At the PBEsol level, NaCl-type calcium monoselenide shows an arithmetic mean of the Voigt and Reuss shear moduli of 34.85 GPa, a Young's modulus E in the Hill approximation of 85.54 GPa, a C11 of 118.8 GPa, a C12 of 18.96 GPa, a C44 of 27.31 GPa and a highest zone-center phonon frequency of the computed cell of 198.5 cm^-1.